Calculated properties

formula & symmetry & system & functional & remark & result & experiment \\
\hline
GaMn & P2$_1$3 & pressurized to 15 GPa & HSE & - & average volume per atom 14 Å³/atom & - \\
Ni$_2$CoSc$_3$ & P4/mmm & - & PBEsol+DMFT & - & largest lasting magnetic moment of any d shell in the paramagnetic regime 0.288 μ_B; maximum instantaneous local moment of a d shell 1.453 μ_B; quasiparticle mass enhancement 1/Z 1.295 & - \\
Cu$_7$Co & Fmmm & - & r²SCAN & - & net magnetic moment μ 0.0 μB/atom & - \\
Cs2NaTa3O9 & P-3m1 & - & optB86b-vdW & - & electron effective mass 0.43 m0 & - \\
VW$_4$C$_5$ & P$\bar{6}$m2 & - & r2SCAN+SOC & - & average volume per atom 10 Å³/atom & - \\
CoAg$_3$ & I4/mmm & - & HSE & not the ground state & computed energy band gap 0.0 eV & - \\
BiLaLi$_2$Te$_4$ & P2/m & constrained to the Li$_2$YBiTe$_4$ lattice & HISS+SOC & - & computed direct gap E$_g$,dir 1.448 eV & - \\
NbAu5 & Cmmm & - & MACE-MPA-0 (machine-learned potential) & doubtful: it relaxed to a cell whose proportions differ from the given one's by over 8% & ΔE$_f$ 0.0 eV/atom & - \\
AuMnS2 & R-3m & - & r²SCAN & doubtful: it relaxed to a cell whose proportions differ from the given one's by over 8% & computed energy band gap 0.0 eV & - \\
zinc-blende CdS & F$\bar{4}$3m & uniaxially strained by +1% along [001], zero transverse strain & LAK & - & computed direct gap E$_g$,dir 1.710 eV & unstrained CdS (sphalerite, F-43m): band gap = 2.42 eV (298 K) \\
Zn$_4$AuPd$_3$ & P4/mmm & - & r²SCAN & - & average volume per atom 14 Å³/atom & - \\
MgH2 & Pnma & - & HSE & - & computed energy band gap 2.8 eV & - \\